DFT results

When InGa2AlO6 (space group R3, no. 146) (+3% (0001) biaxial strain) is calculated with HSE06@PBE, the computed bandgap is 3.47 eV.